DFT results

Nb3MnCa4N8 (space group R-3m, No. 166) was studied in r²SCAN, where its net spin moment equals 0.28 μB per atom.
Within r²SCAN, Nb4AlSb2 (space group I4/mcm) is found to have an average QTAIM atomic volume of Nb of 17.2 Å^3, an average QTAIM atomic volume of Al of 11.7 Å^3 and an average QTAIM atomic volume of Sb of 28.1 Å^3.
Within HSE, YbF3 (space group Pnma, No. 62) is found to have a calculated minimum direct band gap of 6.35 eV.
GaTaZrC (space group P-6m2, No. 187) was studied in r²SCAN, where its imaginary part of the interband dielectric function at 3 eV equals 14 and its imaginary part of the interband dielectric function at 5 eV equals 10.
Experiment gives MnSi2 (phase not stated) a density of 5.24 g/cm³ (286 K). MnSi2 (space group P4/mmm) was studied in r²SCAN, where its density equals 4.81 g/cm³.
Y2OC2N4 (space group C2/c, No. 15) was studied in r²SCAN, where its conduction-band effective mass at 6° from the c axis equals 0.80 m_0, its electron eff. mass (6° off the (100) normal) equals 2.2 m_0 and its effective mass of electrons along the crystallographic b axis equals 4.7 m_0.
Within r²SCAN, Zn4NaAs3 (space group R-3m, No. 166) is found to have a bulk modulus B0 of 49 GPa.
Within r²SCAN, Nb2PdSn (space group P21/m) is found to have an imaginary part of the interband dielectric function at 3 eV of 18 and an imaginary part of the interband dielectric function at 5 eV of 12.